{"compound": "Na2PbHgCl6", "space_group": "R3", "system": "-0.75% uniaxial strain along [1-100]", "method": "LDA", "strain-induced change in total energy [meV per atom]": 0.073, "uniaxial stress σ (positive in tension) [GPa]": -0.129}
{"compound": "Zn3WN4", "space_group": "I-42m", "system": "biaxial ε∥ = -2%, (100) plane", "method": "PET-OMat-S (machine-learned potential)", "strain-induced change in total energy [meV per atom]": 5.839, "avg. in-plane stress (+ = tension) [GPa]": -3.740}
{"compound": "CdHg5Te6", "space_group": "P3m1", "system": "uniaxial strain ∥ [0001]: +1.6%", "method": "r2SCAN", "strain-induced change in total energy [meV per atom]": 1.458, "uniaxial stress σ (positive in tension) [GPa]": 0.834}
{"compound": "SrRu2O6", "space_group": "P-31m", "system": "+2.25% shear deformation between [1-100] and [0001]", "method": "PET-OMAD-S (machine-learned potential)", "strain-induced change in total energy [meV per atom]": 0.833, "shear component of the stress tensor [GPa]": 0.893}
{"compound": "W2N", "space_group": "P6_3/mmc", "system": "+4.5% (10-10) biaxial strain, out-of-plane dimension fixed", "method": "PET-MAD-S 1.6 (machine-learned potential)", "strain-induced change in total energy [meV per atom]": 105.1, "avg. in-plane stress (+ = tension) [GPa]": 28.75}
{"compound": "Sr3Ga2SnSi", "space_group": "Imm2", "system": "+0.75% shear strain between [001] and [100]", "method": "PET-OMAD-S (machine-learned potential)", "strain-induced change in total energy [meV per atom]": 0.129, "shear component of the stress tensor [GPa]": 0.200}
{"compound": "CdAlSiN3", "space_group": "P21", "system": "+3% biaxial strain in the (100) plane", "method": "SevenNet-0 (machine-learned potential)", "strain-induced change in total energy [meV per atom]": 21.05, "avg. in-plane stress (+ = tension) [GPa]": 9.517}
{"compound": "pyrochlore Lu2Ti2O7", "space_group": "Fd-3m", "system": "+1% biaxial strain in the (001) plane", "method": "r2SCAN", "strain-induced change in total energy [meV per atom]": 2.943, "avg. in-plane stress (+ = tension) [GPa]": 4.097}